DFT results

* Zr-Ag compound Zr<sub>2</sub>Ag [I4/mmm], (101) surface, terminated by a half layer of Ag over Zr: r2SCAN meta-GGA mean in-plane tensile surface stress 2.3 N/m
* Bi2MgO4 [C2/m], Bi on Mg's site: DD-RSH-CAM (3+/1+) transition level above the valence band 1.83 eV, (3+/1+) transition level below the conduction band 2.24 eV
* LaCuS<sub>2</sub> (lanthanum copper sulfide) [P2<sub>1</sub>/c], point defect Mg<sub>Cu</sub>, growth conditions most conducive to defect formation: r2SCAN with HSE06 band edges (remark: further charges may be stable) defect formation enthalpy with the Fermi energy at midgap 1.02 eV
* skutterudite Co<sub>2</sub>Ge<sub>3</sub>S<sub>3</sub>, (11-20) surface, terminated by S over Ge and, on the other side, terminated by Ge<sub>2</sub>S<sub>2</sub> over Co<sub>4</sub>Ge<sub>2</sub>S<sub>2</sub>: r2SCAN meta-GGA surface energy averaged over both terminations 1.30 J/m2, azimuthally averaged mean surface stress (tensile > 0) 0.0 N/m